Computed values

Al (Fm-3m), in biaxial tension in (110), equal strains in the plane, free along its normal by DFT-r2SCAN -> interatomic distance of the Al-Al neighbours stretched most by the load at 0% biaxial strain 2.820 Å, interatomic distance of the Al-Al neighbours stretched most by the load at 0.8% biaxial strain 2.843 Å, interatomic distance of the Al-Al neighbours stretched most by the load at 2% biaxial strain 2.876 Å, interatomic distance of the Al-Al neighbours stretched most by the load at 4% biaxial strain 2.933 Å, interatomic distance of the Al-Al neighbours stretched most by the load at 6% biaxial strain 2.989 Å, interatomic distance of the Al-Al neighbours stretched most by the load at 8% biaxial strain 3.046 Å